Computed values

## TiSnPtS6 (P3m1, #156), (0001) in-plane biaxial strain of +0.8%
r2SCAN+rVV10 results
atomic volume: 20.7 Å3/atom

## BaGa2Se2Te2 (Cccm, #66)
HISS results
lowest Γ-point phonon frequency excluding acoustic modes (imaginary reported as negative): 31.77 cm⁻¹